Calculated properties

Compound  Symmetry  Functional  Mass density [g/cm3]  Mean nearest-neighbour distance [angstrom]  a-axis lattice constant [angstrom]  Lattice constant c [angstrom]  Average distance from the Pb site to its first coordination shell [angstrom]
Pb2Si4C3Ge3  P3m1  DFT-PBEsol  5.902  2.163  3.702  18.50  2.282